First-principles data

Electrons in Ba3In2WO9 (P-3m1) was studied in r2SCAN with spin–orbit coupling, where its peak thermoelectric power factor per relaxation time at 300 K equals 21 ×10¹⁰ W/(m K² s), its peak thermoelectric power factor per relaxation time at 600 K equals 20 ×10¹⁰ W/(m K² s) and its peak thermoelectric power factor per relaxation time at 900 K equals 17 ×10¹⁰ W/(m K² s).

Hole-type charge carriers in Mg2InTaO6 (magnesium indium tantalum oxide) (R3, No. 146) was studied in HSE06 with spin–orbit coupling, where its peak thermoelectric power factor per relaxation time at 300 K equals 21 ×10¹⁰ W/(m K² s), its peak thermoelectric power factor per relaxation time at 600 K equals 37 ×10¹⁰ W/(m K² s) and its peak thermoelectric power factor per relaxation time at 900 K equals 39 ×10¹⁰ W/(m K² s).

Within HSE06 with spin–orbit coupling, negative charge carriers (e⁻) in Cl2Hg3Te2 (I2_13, No. 199) is found to have a peak thermoelectric power factor per relaxation time at 300 K of 10 ×10¹⁰ W/(m K² s), a peak thermoelectric power factor per relaxation time at 600 K of 28 ×10¹⁰ W/(m K² s) and a peak thermoelectric power factor per relaxation time at 900 K of 50 ×10¹⁰ W/(m K² s).

Electrons in Ag2S (Cmcm) was studied in r2SCAN with spin–orbit coupling, where its peak thermoelectric power factor per relaxation time at 300 K for a thermopower magnitude of 100 μV/K or more equals 3.9 ×10¹⁰ W/(m K² s) and its peak thermoelectric power factor per relaxation time at 600 K for a thermopower magnitude of 100 μV/K or more equals 17 ×10¹⁰ W/(m K² s).